DFT results

gaseous CoCp(CO)(NMe3), name: carbonyl(cyclopentadienyl)(trimethylamine)cobalt by ωB97M-V//ωB97X-D3(BJ) (remark: spin-contaminated) → proportion of Co 3d character in the extra electron's orbital at the fragmented anion geometry 65 %, proportion of Co 4s character in the extra electron's orbital at the fragmented anion geometry 21 %, proportion of C 2p character in the extra electron's orbital at the fragmented anion geometry 8 %, root-mean-square radius of the orbital occupied by the excess electron in the dissociated anion 1.4 Å